Calculated properties

r2SCAN+SOC predicts that Pd2Au2Ag3 (C2/m) has an average DOS within approximately ±0.2 eV of the Fermi level of 0.294 states/eV per atom.
r2SCAN gives a (101) slab of Ca4La2As3O2 (I4/mmm, tetragonal) (4.4 Å slab) an E_surf of 0.78 J m-2.